{"formula": "CaBi2", "sg": "Cmcm", "xc": "r²SCAN + spin-orbit coupling", "remark": "The undoped crystal's own electrons and holes change the coefficient by 10 μV/K or more up to 10²¹ per cm³ at 300 K, up to 10²¹ at 600 K and up to 10²¹ at 900 K, and the second set's often at heavier doping and lower temperature too. Those values, of which some even have their sign reversed, hang on the overlap, and on giving electrons and holes the same relaxation time. r2SCAN can close a real gap", "undoped conductivity σ along lattice vector a divided by scattering time τ at 300 K [×10¹⁸ per Ω m s]": 330, "undoped conductivity σ along lattice vector a divided by scattering time τ at 600 K [×10¹⁸ per Ω m s]": 320, "undoped conductivity σ along lattice vector a divided by scattering time τ at 900 K [×10¹⁸ per Ω m s]": 320, "σbb/τ at zero doping and T = 300 K [×10¹⁸ per Ω m s]": 54, "σbb/τ at zero doping and T = 600 K [×10¹⁸ per Ω m s]": 50, "σbb/τ at zero doping and T = 900 K [×10¹⁸ per Ω m s]": 48}
{"formula": "Mg3In2Se6", "sg": "#146", "xc": "r²SCAN + spin-orbit coupling", "undoped conductivity σ along lattice vector a divided by scattering time τ at 900 K [×10¹⁸ per Ω m s]": 0.00060, "intrinsic σ/τ along c at 900 K [×10¹⁸ per Ω m s]": 0.00060}